Calculated properties

YZn2Ge [P4/mmm], +2.4% biaxial strain in the (001) plane, other dimensions held; PET-OMAD-S (machine-learned potential); lowest optical phonon at the zone centre (negative if imaginary) 38.75 cm⁻¹